Calculated properties

Formula, Symmetry, Method, "Energy to lift an f electron into the empty bands, in the Hubbard-I limit [eV]"
tetragonal Os₂Si₂U, "I4/mmm, tetragonal", DFT-PBEsol, 3.3
Sm2Y2BiSb, I4mm, DFT-PBEsol, 5.7
barite-type europium(II) sulfate, -, DFT-PBEsol, 3.9
orthorhombic Hg₅Sm₃, "Cmcm, orthorhombic", DFT-PBEsol, 5.7
zircon-type ytterbium arsenate, -, DFT-PBEsol, 8.3
hexagonal AsPtU, "P6₃/mmc, hexagonal", DFT-PBEsol, 3.6
EuRhIr, Imma, DFT-PBEsol, 6.2
Sm2O3, C2/m, DFT-PBEsol, 6.5
orthorhombic As₄Eu₂LaPd₄, "Pmmm, orthorhombic", DFT-PBEsol, 0.6
rhombohedral BiCmBr₆, "R3, rhombohedral", DFT-PBEsol, 5.9
monoclinic C₃U₂W₂, "C2/m, monoclinic", DFT-PBEsol, 2.6
orthorhombic EuGaO₃, "Pnma, orthorhombic", DFT-PBEsol, 8.8
hexagonal Bi₃Sm₅Zn, "P6₃/mcm, hexagonal", DFT-PBEsol, 5.4
cubic thulium nitride (TmN), "Fm3̄m, cubic", DFT-PBEsol, 4.7
tetragonal EuKO₂, "I4̄2d, tetragonal", DFT-PBEsol, 8.0
monoclinic Br₂EuHO, "P2₁/m, monoclinic", DFT-PBEsol, 8.7
cubic BiSm₃, "Pm3̄m, cubic", DFT-PBEsol, 5.2
hexagonal Bi₃Sm₅, "P6₃/mcm, hexagonal", DFT-PBEsol, 5.6
cubic CSm₃Tl, "Pm3̄m, cubic", DFT-PBEsol, 5.2
LiNdPb6, Fm-3m, DFT-PBEsol, 5.3
orthorhombic Bi₃CuSm₅, "Pnma, orthorhombic", DFT-PBEsol, 5.6
tetragonal ytterbium phosphate (YbPO₄), "I4₁/a, tetragonal", DFT-PBEsol, 8.4
EuZnGaO4, R3m, DFT-PBEsol, 8.1
trigonal Eu₂O₂Se, "P3̄m1, trigonal", DFT-PBEsol, 7.9
hexagonal AsCeNi, "P6̄m2, hexagonal", DFT-PBEsol, 1.4
trigonal sodium europium molybdate (NaEuMo₂O₈), "P3̄m1, trigonal", DFT-PBEsol, 7.9
rhombohedral EuO₇RbV₂, "R3, rhombohedral", DFT-PBEsol, 7.5
orthorhombic CaEu₃Se₄, "Cmmm, orthorhombic", DFT-PBEsol, 1.6
monoclinic europium oxysulfate (Eu₂O₂(SO₄)), "C2/c, monoclinic", DFT-PBEsol, 8.7
Sm2Mg5Ni2Cd, C2/m, DFT-PBEsol, 5.2
tetragonal Ge₂SmZn₂, "I4/mmm, tetragonal", DFT-PBEsol, 6.0
tetragonal O₄SbYb, "I4₁/amd, tetragonal", DFT-PBEsol, 6.9